{"formula": "Si3Ge (P-4m2) with Sn on 3.12% of the Ge sites (3.8×10²⁰ cm⁻³)", "case": "ordered alloy, periodic array of neutral dopants, at the undoped r2SCAN lattice, no spin-orbit coupling", "xc": "r²SCAN", "remark": "not checked against measurements", "shift of the valence band edge on doping (aligned at the host's cores) [eV]": 0.016, "spectral weight kept by the valence band edge [%]": 99, "share of the valence band edge on Sn [%]": 2.1, "shift of the conduction band edge on doping (aligned at the host's cores) [eV]": -0.004, "spectral weight kept by the conduction band edge [%]": 100, "share of the conduction band edge on Sn [%]": 1.4}
{"formula": "P6₃mc phase of ZnO with 2.08% of its zinc atoms replaced by gallium (8.8×10²⁰ cm⁻³)", "case": "periodic charge-neutral doping, pristine r2SCAN lattice constants, SOC not included", "xc": "HSE06 on r2SCAN geometries", "remark": "not checked against measurements", "shift of the valence band edge on doping (aligned at the host's cores) [eV]": -0.030, "spectral weight kept by the valence band edge [%]": 95, "share of the valence band edge on Ga [%]": 0.1, "shift of the conduction band edge on doping (aligned at the host's cores) [eV]": -0.158, "spectral weight kept by the conduction band edge [%]": 99, "share of the conduction band edge on Ga [%]": 1.8}
{"formula": "In-doped ZnO (P63mc, 2.78% of Zn sites substituted, 1.2×10²¹ cm⁻³)", "case": "periodic charge-neutral doping, pristine r2SCAN lattice constants, SOC not included", "xc": "r²SCAN", "remark": "not checked against measurements", "shift of the valence band edge on doping (aligned at the host's cores) [eV]": -0.017, "spectral weight kept by the valence band edge [%]": 94, "share of the valence band edge on In [%]": 0.1, "shift of the conduction band edge on doping (aligned at the host's cores) [eV]": -0.148, "spectral weight kept by the conduction band edge [%]": 98, "share of the conduction band edge on In [%]": 6.3}
{"formula": "SiGe (F-43m) with Sb on 6.25% of the Si sites (1.5×10²¹ cm⁻³)", "case": "ordered alloy, periodic array of neutral dopants, at the undoped r2SCAN lattice, no spin-orbit coupling", "xc": "HSE06 on r2SCAN geometries", "remark": "not checked against measurements", "shift of the valence band edge on doping (aligned at the host's cores) [eV]": -0.074, "spectral weight kept by the valence band edge [%]": 98, "share of the valence band edge on Sb [%]": 5.8, "shift of the conduction band edge on doping (aligned at the host's cores) [eV]": -0.142, "spectral weight kept by the conduction band edge [%]": 97, "share of the conduction band edge on Sb [%]": 8.4}